Ru2Co4Cu (P3m1), Al substituting for Co (site 6 of 8), 4.17% Al by r2SCAN → density of states within about 0.4 eV of the Fermi level 0.833 states/eV per atom, spin polarisation near the Fermi level -38.82 %, net spin moment of the cell 39.85 μB, largest spin moment on one atom 2.009 μB
monoclinic PtSTe (No. 12), V(Pt)^{0} defect, 36-site supercell by r2SCAN+D3(BJ)-ATM → density of states within about 0.4 eV of the Fermi level 0.241 states/eV per atom